PET-MAD-S 1.6 (machine-learned potential) predicts that monoclinic Cu$_{2}$Se$_{3}$SnTeZn [Cm, No. 8] (remark: without LO-TO splitting) has a top zone-centre optical mode of 211 cm-1.

DFT-PBEsol gives β-BW (remark: without LO-TO splitting) a top zone-centre optical mode of 677 cm-1.

MS-B86bl predicts that orthorhombic perovskite KNbO$_{3}$ (ε$_{biax}$ = -0.8% in the (010) plane) has a calculated lowest direct band-gap energy E$_{dir}$ of 3.639 eV.

HISS predicts that ZrMoSi2 [P21/m] has an electronic density of states near the Fermi level (within about 0.2 eV) of 0.190 states/eV per atom.